Simulation summary

Hf2Mn3Co (space group P4332); r2SCAN; volume 15 Å^3/atom